Q: What does DFT (PBEsol) give for NbZn2Ga (space group #123) (uniaxial strain ∥ [100]: -2.25%, transverse dimensions constant)?
A: The frequency of the lowest Γ-point optical mode (negative values denote imaginary frequencies) is 151.3 cm^-1.

Q: What does SevenNet-0 (machine-learned potential) give for Y3RuNi2 (space group #123)?
A: The frequency of the lowest Γ-point optical mode (negative values denote imaginary frequencies) is 53.93 cm^-1.

Task: estimate the MACE-MPA-0 (machine-learned potential) result for Sn5MgS4Te2 (space group #156) (in the Cd5MgS4Te2 lattice).
Answer: frequency of the lowest Γ-point optical mode (negative values denote imaginary frequencies) -25.58 cm^-1

Q: What does r2SCAN meta-GGA give for Rb2KIrCl6 (space group #87)?
A: The frequency of the lowest Γ-point optical mode (negative values denote imaginary frequencies) is 19.81 cm^-1, the ε_∞ (isotropic average) is 2.828 and the directionally averaged long-wavelength refractive index is 1.681.

Task: estimate the DFT (PBEsol) result for Nb2OsNiSn2 (space group #122).
Answer: frequency of the lowest Γ-point optical mode (negative values denote imaginary frequencies) 94.10 cm^-1

Q: What does r2SCAN meta-GGA give for As3Se2 (space group #166) (remark: doubtful: it relaxed to a cell whose proportions differ from the given one's by over 8%)?
A: The frequency of the lowest Γ-point optical mode (negative values denote imaginary frequencies) is 24.71 cm^-1.

Q: What does r2SCAN meta-GGA give for AlB2N3 (space group #156) (at 5 GPa)?
A: The frequency of the lowest Γ-point optical mode (negative values denote imaginary frequencies) is 246.4 cm^-1, the κ_l,avg (300 K) is 129.3 W/m-K, the phonon thermal conductivity κ_ph in the plane normal to c at room temperature is 144.8 W/m-K, the κ_L along the c axis at room temperature is 98.36 W/m-K and the orientation-averaged phonon thermal conductivity at room temperature for isotopically pure material is 139.2 W/m-K.

Task: estimate the HSE06 hybrid DFT result for ordered K0.25Rb0.75SrBi (space group #107).
Answer: frequency of the lowest Γ-point optical mode (negative values denote imaginary frequencies) 22.23 cm^-1

Q: What does r2SCAN meta-GGA give for FrRb2Ag3Bi2 (space group #166)?
A: The frequency of the lowest Γ-point optical mode (negative values denote imaginary frequencies) is 25.93 cm^-1, the ε_∞ (isotropic average) is 7.846 and the directionally averaged long-wavelength refractive index is 2.801.

Task: estimate the PET-OMat-S (machine-learned potential) result for Ta2WNbC2 (space group #6).
Answer: frequency of the lowest Γ-point optical mode (negative values denote imaginary frequencies) 112.7 cm^-1

Task: estimate the rVV10 result for WS2 (space group P63mc) (on the lattice of SnS2).
Answer: frequency of the lowest Γ-point optical mode (negative values denote imaginary frequencies) -69.57 cm^-1

Task: estimate the GFN1-xTB (tight binding) result for ordered In0.2Ga0.8P0.6As0.4 (space group #44).
Answer: frequency of the lowest Γ-point optical mode (negative values denote imaginary frequencies) 55.75 cm^-1